Simulation summary

compound  symmetry  case  functional  remark  change in unrelaxed cleavage energy per B atom with respect to the pristine crystal [eV]  ideal cleavage strength (rigid separation, estimated at the opening where the r2SCAN stress peaks) [GPa]  peak traction change Δσ_max/σ_max,0 relative to the pure crystal (estimated at the r²SCAN peak opening) [%]
TaN  P-6m2  cleavage through a sheet of B on N sites in the (10-10) plane, WC-type structure, 2.95 B per nm² or 1 per 4 primitive cells of the plane, neutral cell, cut between atomic planes 1.70 Å apart, with N outermost on one side and Ta on the other  PBEsol on rescaled r²SCAN geometries  not checked against measurements; may be of another magnetic state; the guest affects this cut only indirectly  -1.36  53.1  -15.6